Computed values

DFT-r2SCAN run on NbS [P-6m2, hexagonal] finished: S quadrupolar coupling constant CQ (absolute value) = 1.49 MHz, highest NQR transition frequency for S = 0.743 MHz
r2SCAN+U run on CoSc2TiO6 [R3, rhombohedral] finished: Ti quadrupolar coupling constant CQ (absolute value) = 10.7 MHz, highest NQR transition frequency for Ti = 2.28 MHz
r2SCAN+U run on InAlVF6 [P312, trigonal] finished: Al quadrupolar coupling constant CQ (absolute value) = 1.09 MHz, highest NQR transition frequency for Al = 0.327 MHz, electric field gradient (EFG) Vzz at vanadium nuclei = 1.61 ×10²¹ V/m², ηQ(V) = 0.00, V quadrupolar coupling constant CQ (absolute value) = 2.03 MHz, highest NQR transition frequency for V = 0.434 MHz
r2SCAN+rVV10 run on Tl2BaCaI6 [R3, rhombohedral] finished: Ca quadrupolar coupling constant CQ (absolute value) = 0.114 MHz, highest NQR transition frequency for Ca = 0.024 MHz
DFT-r2SCAN run on Na4Li2SnO5 [I4mm, tetragonal] finished: Li quadrupolar coupling constant CQ (absolute value) = 0.060 MHz, highest NQR transition frequency for Li = 0.030 MHz, electric field gradient (EFG) Vzz at tin nuclei = 1.86 ×10²¹ V/m², ηQ(Sn) = 0.00
r2SCAN+rVV10 run on Cs3NaTh2Se6 [C2/m, monoclinic] finished: Th quadrupolar coupling constant CQ (absolute value) = 546 MHz, highest NQR transition frequency for Th = 163 MHz
DFT-r2SCAN run on ZrRhGe [P-62m, hexagonal] finished: Ge quadrupolar coupling constant CQ (absolute value) = 15.5 MHz, highest NQR transition frequency for Ge = 2.49 MHz
DFT-r2SCAN run on Sr3Zn2O4Cl2 [I4/mmm, tetragonal] finished: O quadrupolar coupling constant CQ (absolute value) = 4.23 MHz, highest NQR transition frequency for O = 1.19 MHz, electric field gradient (EFG) Vzz at chlorine nuclei = 1.85 ×10²¹ V/m², ηQ(Cl) = 0.00, Cl quadrupolar coupling constant CQ (absolute value) = 3.65 MHz, highest NQR transition frequency for Cl = 1.82 MHz